Computed values

HSE06 predicts that Mn incorporated on the Si sublattice in 4H-SiC (4H polytype, charge 0, spin 3/2, on the hexagonal site of Si, about C3v symmetry) (remark: may be spin-contaminated) has a net spin on all the C atoms of -0.55 electrons, a net spin on all the Mn atoms of 3.38 electrons and a net spin on all the Si atoms of 0.17 electrons.